Calculated properties

| Compound | Space group | Case | Method | Result |
|---|---|---|---|---|
| GaTlO₃ | P6₃/mmc | - | HSE06 | net spin moment 0.00 μB/atom |
| HfV2MoO10 | Pmn21 | - | r²SCAN+rVV10 | mass density 3.82 g cm⁻³; energy relative to competing phases 28 meV per atom; cohesive energy Ec 6.30 eV atom⁻¹ |
| BeLa₂B₇ (101) surface | Pnma | - | r²SCAN+rVV10 | surface formation energy 2.06 J/m2 |
| SnHfGaZn₆O₄N₅ | Cc | - | HSE06 | calculated band gap Eg 2.02 eV |
| Pd₄CsSe₂Cl₄ | P4̄2m | - | r2SCAN | bulk modulus 31 GPa |
| Sr4MnRh4Cu | P2/m | - | r2SCAN | volume 29.1 A^3/atom |
| Hg₃Os₄Zr₆ (001) surface | I4/mmm | slab: large | RPBE | Ead of H using RPBE 0.30 eV |
| Pb2AlNbO6 | Fm-3m | - | DD-r²SCANH with spin-orbit coupling | calculated band gap Eg 3.81 eV |